Simulation summary

HSE06 on r2SCAN geometries predicts that a Ga atom (bonded to 5 O; 3.95 Å from the defect) at an O vacancy (charge 0; the missing O was bonded to 2 Ga and 1 Zn; nearest metals Ga at 1.5 Å, Ga at 1.6 Å, Zn at 1.6 Å, Zn at 3.7 Å and Ga at 3.8 Å) in amorphous ternary oxide containing gallium and zinc in a mole ratio of 2 to 1 (remark: such values missed their lab check; a learned potential made the glass) has a quadrupole coupling C_Q of ⁷¹Ga of -20.7 MHz.